With rev-vdW-DF2//r²SCAN+rVV10, we obtain for the ligand transfer O* + COCl2 → O-COCl* + Cl*, which hands Cl to a top Si atom (originally bonded to 4 O) on amorphous SiO2 with 1.4 free OH per nm² (1.45 nm² cell) (remark: not checked against measurements; one patch of a glass that a learned potential made; the site is in a strained three-membered ring; the surface is metastable, as it has a lower form) an adsorption energy before reaction (negative if bound) of -0.46 eV, a reaction energy relative to the separated reactants of -1.16 eV and a reaction energy ΔE = E(product) − E(separated reactants), most favorable site found of -1.42 eV.